{"compound": "NOTa", "space_group": "I4₁md, No. 109", "method": "r²SCAN", "density [g/cm³]": 8.93, "energy above competing phases [meV/atom]": 75, "cohesive energy [eV/atom]": 7.27}